Calculated properties

According to r2SCAN, MgPd5P (space group No. 123) (r2SCAN structure) has a product ρλ of resistivity and mean free path (constant mean free path, along a) of 21.7 ×10⁻¹⁶ Ω m², a product ρλ of resistivity and mean free path (constant mean free path, along c) of 13.9 ×10⁻¹⁶ Ω m² and a product ρλ of resistivity and mean free path (constant mean free path, from the conductivity's mean over directions) of 18.3 ×10⁻¹⁶ Ω m².

At the r2SCAN level, BaCu2Sb2 (space group No. 129) (r2SCAN structure) shows a product ρλ of resistivity and mean free path (constant mean free path, along a) of 15.0 ×10⁻¹⁶ Ω m², a product ρλ of resistivity and mean free path (constant mean free path, along c) of 56.8 ×10⁻¹⁶ Ω m² and a product ρλ of resistivity and mean free path (constant mean free path, from the conductivity's mean over directions) of 19.8 ×10⁻¹⁶ Ω m².

According to LAK, 1T-PdTe2 (r2SCAN structure) (remark: without dispersion, so weakly bound layers or chains may lie too far apart) has a product ρλ of resistivity and mean free path (constant mean free path, along a) of 13.5 ×10⁻¹⁶ Ω m², a product ρλ of resistivity and mean free path (constant mean free path, along c) of 15.1 ×10⁻¹⁶ Ω m² and a product ρλ of resistivity and mean free path (constant mean free path, from the conductivity's mean over directions) of 14.0 ×10⁻¹⁶ Ω m².

At the PBEsol level, Y2Pt (space group Pnma) (r2SCAN structure, axes b < a < c) shows a product ρλ of resistivity and mean free path (constant mean free path, along a) of 35.0 ×10⁻¹⁶ Ω m², a product ρλ of resistivity and mean free path (constant mean free path, along b) of 14.3 ×10⁻¹⁶ Ω m², a product ρλ of resistivity and mean free path (constant mean free path, along c) of 21.6 ×10⁻¹⁶ Ω m² and a product ρλ of resistivity and mean free path (constant mean free path, from the conductivity's mean over directions) of 20.7 ×10⁻¹⁶ Ω m².

According to LAK, Na2PdH2 (space group No. 139) (r2SCAN structure) has a product ρλ of resistivity and mean free path (constant mean free path, along a) of 86.8 ×10⁻¹⁶ Ω m², a product ρλ of resistivity and mean free path (constant mean free path, along c) of 768 ×10⁻¹⁶ Ω m² and a product ρλ of resistivity and mean free path (constant mean free path, from the conductivity's mean over directions) of 123 ×10⁻¹⁶ Ω m².

According to PBEsol, LaZn4 (space group No. 63) (r2SCAN structure, axes c < a < b) has a product ρλ of resistivity and mean free path (constant mean free path, along a) of 18.6 ×10⁻¹⁶ Ω m², a product ρλ of resistivity and mean free path (constant mean free path, along b) of 18.4 ×10⁻¹⁶ Ω m², a product ρλ of resistivity and mean free path (constant mean free path, along c) of 13.2 ×10⁻¹⁶ Ω m² and a product ρλ of resistivity and mean free path (constant mean free path, from the conductivity's mean over directions) of 16.3 ×10⁻¹⁶ Ω m².

According to LAK, LiPd2Sn (space group No. 225) (remark: not checked against measurements; the lattice has imaginary phonons at 295 K in one or more functionals) has a product ρλ of resistivity and mean free path (constant mean free path) of 8.27 ×10⁻¹⁶ Ω m².

At the HSE06 level, Ba3Pt4Al4 (space group No. 63) (r2SCAN structure, axes b < a < c) shows a product ρλ of resistivity and mean free path (constant mean free path, along a) of 27.7 ×10⁻¹⁶ Ω m², a product ρλ of resistivity and mean free path (constant mean free path, along b) of 36.2 ×10⁻¹⁶ Ω m², a product ρλ of resistivity and mean free path (constant mean free path, along c) of 24.8 ×10⁻¹⁶ Ω m² and a product ρλ of resistivity and mean free path (constant mean free path, from the conductivity's mean over directions) of 28.8 ×10⁻¹⁶ Ω m².

According to r2SCAN + SOC, ZrPd2 (space group No. 139) (r2SCAN structure) (remark: the lattice has imaginary phonons at 295 K in one or more functionals) has a product ρλ of resistivity and mean free path (constant mean free path, along a) of 10.4 ×10⁻¹⁶ Ω m², a product ρλ of resistivity and mean free path (constant mean free path, along c) of 22.5 ×10⁻¹⁶ Ω m² and a product ρλ of resistivity and mean free path (constant mean free path, from the conductivity's mean over directions) of 12.7 ×10⁻¹⁶ Ω m².

At the LAK level, Pt2Mo-type VNi2 (r2SCAN structure, axes a < b < c) shows a product ρλ of resistivity and mean free path (constant mean free path, along a) of 4.18 ×10⁻¹⁶ Ω m², a product ρλ of resistivity and mean free path (constant mean free path, along b) of 6.95 ×10⁻¹⁶ Ω m², a product ρλ of resistivity and mean free path (constant mean free path, along c) of 20.9 ×10⁻¹⁶ Ω m² and a product ρλ of resistivity and mean free path (constant mean free path, from the conductivity's mean over directions) of 6.96 ×10⁻¹⁶ Ω m².

According to TASK, Au2TiAl (space group Fm-3m) (remark: not checked against measurements; the lattice has imaginary phonons at 295 K in one or more functionals) has a product ρλ of resistivity and mean free path (constant mean free path) of 13.5 ×10⁻¹⁶ Ω m².

According to r2SCAN + SOC, YCuAl (space group No. 189) (r2SCAN structure) has a product ρλ of resistivity and mean free path (constant mean free path, along a) of 16.8 ×10⁻¹⁶ Ω m², a product ρλ of resistivity and mean free path (constant mean free path, along c) of 11.6 ×10⁻¹⁶ Ω m² and a product ρλ of resistivity and mean free path (constant mean free path, from the conductivity's mean over directions) of 14.6 ×10⁻¹⁶ Ω m².